ωB97X-D3(BJ) run on TS of the protolysis Ru(NH2)Cl3(g) + NH3(g) → Ru(NH2)2Cl2(g) + HCl(g), singlet path finished: breaking Ru–Cl bond length = 2.54 Å, Ru-Cl Mayer bond order (breaking bond) = 0.47, breaking H–N bond length = 1.58 Å, H-N Mayer bond order (breaking bond) = 0.19, forming Ru–N bond length = 1.94 Å, Mayer bond order (MBO) of the Ru–N bond being formed = 0.91